Simulation summary

CaTe3 in P4/mmm by r2SCAN+rVV10 => ΔEf -0.89 eV/atom